Relaxed structures from a DFT study of one Mg atom on free-standing monolayer 1T-HfSe2 with two Se vacancies, one in each face and as close as they can be

They can include metastable forms and reference structures, such as a clean host or a free molecule. Learned potentials proposed many of the starting structures, and made any amorphous part.

A slab (Hf16MgSe30), relaxed in r2SCAN+rVV10:
47
Lattice="15.019 0 0 -7.5095 13.0068 0 0 0 17" pbc="T T F"
Se 12.08 2.744 6.736
Se 8.414 9.094 6.737
Se 0.917 2.693 6.815
Se 4.697 2.714 6.842
Se 10.248 5.919 6.769
Se -0.96 5.971 6.788
Se 2.846 5.955 6.803
Se -2.821 9.194 6.788
Se 0.947 9.221 6.829
Se -4.722 12.459 6.816
Se -0.932 12.497 6.803
Se 8.395 2.699 6.891
Se 6.532 5.925 6.891
Se 4.701 9.289 6.949
Se 2.884 12.437 6.948
Hf 2.867 1.658 8.303
Hf -1.081 2.044 8.285
Hf 12.131 4.974 8.348
Hf 10.371 8.022 8.349
Hf -0.967 8.116 8.336
Hf -6.282 11.052 8.287
Hf 10.233 1.672 8.421
Hf 0.939 4.945 8.35
Hf 6.562 8.03 8.422
Hf 2.756 8.052 8.393
Hf -2.76 11.351 8.351
Hf 0.84 11.371 8.393
Hf 6.556 1.613 8.498
Hf 4.673 4.875 8.498
Hf 8.437 4.874 8.49
Hf 4.391 11.209 8.66
Se 12.402 0.557 9.847
Se 6.681 10.466 9.848
Se 4.588 0.519 9.946
Se 2.741 3.718 9.946
Se 8.454 0.533 10.024
Se 10.341 3.802 9.985
Se -0.939 3.879 9.986
Se 0.903 7.035 9.951
Se -2.798 7.058 9.982
Se 4.687 7.059 10.024
Se 8.461 7.058 9.985
Se -4.621 10.257 9.987
Se -0.968 10.275 9.951
Se 6.551 3.785 10.051
Se 2.673 10.217 10.138
Mg 0.006 0.007 10.264
